Crystal; Case; Method; Remark; Result
low-density amorphous InGaZnO4 (mass density 5.24 g/cm³) containing an F_i defect; site-averaged; HISS + transition-state theory with r2SCAN prefactors; "a learned potential made the glass; not checked against measurements; a lower hop is often missed; one hop doesn't show how mobile it is"; "log10 of the lowest-barrier hop's rate per second (charge -1, F moves to another place, at 100 °C) -0.8; log10 of the lowest-barrier hop's rate per second (charge -1, F moves to another place, at 250 °C) 3.0; log10 of the lowest-barrier hop's rate per second (charge -1, F moves to another place, at 400 °C) 5.2"
interstitial H in amorphous In-Sn-Zn oxide (In:Sn:Zn = 1:1:1); mean over sites; HSE06 (relaxed in HSE06) + transition-state theory with r2SCAN prefactors; "a learned potential made the glass; not checked against measurements; only 5 of 18 sites gave a value; a larger cell would probably lower r2SCAN's barrier at some sites"; "log10 of the lowest-barrier hop's rate per second (charge -1, from H on metal to a hydroxyl, at 100 °C) 5.3; log10 of the lowest-barrier hop's rate per second (charge -1, from H on metal to a hydroxyl, at 250 °C) 7.5; log10 of the lowest-barrier hop's rate per second (charge -1, from H on metal to a hydroxyl, at 400 °C) 8.7"
interstitial O in amorphous In-Zn oxide (In:Zn = 1:1); mean over sites; DD-PBE0 + transition-state theory with r2SCAN prefactors; "a learned potential made the glass; not checked against measurements; it may sooner change its charge at most sites; a lower hop is often missed"; "log10 of the lowest-barrier hop's rate per second (charge 0, the O-O bond passes to another pair of O, at 100 °C) -7.7; log10 of the lowest-barrier hop's rate per second (charge 0, the O-O bond passes to another pair of O, at 250 °C) -1.7; log10 of the lowest-barrier hop's rate per second (charge 0, the O-O bond passes to another pair of O, at 400 °C) 1.6"
interstitial O in non-crystalline Ga2O3; site-averaged; HSE06 (relaxed in HSE06) + transition-state theory with r2SCAN prefactors; "a learned potential made the glass; not checked against measurements; a lower hop is often missed"; "log10 of the lowest-barrier hop's rate per second (charge -2, the spare oxide ion moves on, at 100 °C) 0.0; log10 of the lowest-barrier hop's rate per second (charge -2, the spare oxide ion moves on, at 250 °C) 3.8; log10 of the lowest-barrier hop's rate per second (charge -2, the spare oxide ion moves on, at 400 °C) 5.9"
missing oxygen atom in amorphous In-Al oxide with an In-to-Al atomic ratio of 2:1; site-averaged; r2SCAN + transition-state theory; "a learned potential made the glass; not checked against measurements"; "log10 of the lowest-barrier hop's rate per second (charge +2, the vacancy moves, at 100 °C) 5.4; log10 of the lowest-barrier hop's rate per second (charge +2, the vacancy moves, at 250 °C) 7.6"
an interstitial N2 molecule in amorphous In-Ga oxide (In:Ga = 2:1); mean over sites beside voids; DD-PBE0 + transition-state theory with r2SCAN prefactors; "a learned potential made the glass; not checked against measurements; a lower hop is often missed; one hop doesn't show how mobile it is"; "log10 of the lowest-barrier hop's rate per second (charge 0, N2 moves to another place, at 100 °C) -17.0; log10 of the lowest-barrier hop's rate per second (charge 0, N2 moves to another place, at 250 °C) -8.6; log10 of the lowest-barrier hop's rate per second (charge 0, N2 moves to another place, at 400 °C) -3.9"
H-occupied O vacancy in amorphous Sn-Zn oxide with Sn:Zn = 1:1; site-averaged; HSE06 + transition-state theory with r2SCAN prefactors; "a learned potential made the glass; not checked against measurements; in r2SCAN it would probably ionise first at some sites"; "log10 of the lowest-barrier hop's rate per second (charge +1, from H on metal to a hydroxyl, at 100 °C) 1.7; log10 of the lowest-barrier hop's rate per second (charge +1, from H on metal to a hydroxyl, at 250 °C) 5.0; log10 of the lowest-barrier hop's rate per second (charge +1, from H on metal to a hydroxyl, at 400 °C) 6.9"
a-In-Ga-Sn-O (In:Ga:Sn = 1:1:1) containing an H_i defect; site-averaged; HSE06 + transition-state theory with r2SCAN prefactors; "a learned potential made the glass; not checked against measurements; in r2SCAN it would probably ionise first at some sites; a larger cell would probably lower r2SCAN's barrier at some sites"; "log10 of the lowest-barrier hop's rate per second (charge -1, from H on metal to a hydroxyl, at 100 °C) 1.1; log10 of the lowest-barrier hop's rate per second (charge -1, from H on metal to a hydroxyl, at 250 °C) 4.6; log10 of the lowest-barrier hop's rate per second (charge -1, from H on metal to a hydroxyl, at 400 °C) 6.7"